According to r2SCAN+rVV10, Fm-3m Au(111) on C2/c Lu2SiO5(11-1) (remark: this method failed a lab check: work of separation) has a separation work of 0.881 J/m2. At the r2SCAN+rVV10 level, tetragonal SnO2(100)/trigonal SnSe2(0001) shows a separation work of 0.341 J/m2, a shortest interatomic distance across the interface of 2.98 angstrom and a potential step due to the interface dipole of 0.639 eV. At the r2SCAN+rVV10 level, cubic ZrO2(110)/orthorhombic Ge2ON2(110) shows a separation work of 2.13 J/m2, a shortest interatomic distance across the interface of 1.77 angstrom and a potential step due to the interface dipole of -2.14 eV. At the r2SCAN+rVV10 level, NaCl-type HoS(100)/orthorhombic Y3Ge5(001) shows a separation work of 1.28 J/m2, a shortest interatomic distance across the interface of 2.79 angstrom and an interfacial contact potential of -1.96 eV. According to r2SCAN+rVV10, R-3m Tl2O(0001) on R-3m RbHoS2(11-20), fit 2 has a separation work of 0.344 J/m2, a shortest interatomic distance across the interface of 3.26 angstrom and a potential step due to the interface dipole of 0.585 eV. At the r2SCAN+rVV10 level, monoclinic BiVO4(110)/monoclinic Nb2O5(001) shows a separation work of 0.901 J/m2, a shortest interatomic distance across the interface of 2.02 angstrom and a potential step due to the interface dipole of -1.20 eV. According to r2SCAN+rVV10, marcasite-type CuSe2(010)/orthorhombic Si2N2O(110) (remark: this method failed a lab check: work of separation) has a separation work of 0.714 J/m2. According to r2SCAN+rVV10, monoclinic ZrSe3(001)/rhombohedral Bi2GeTe4(0001) has a separation work of 0.296 J/m2, a shortest interatomic distance across the interface of 3.80 angstrom and a potential step due to the interface dipole of -0.0402 eV.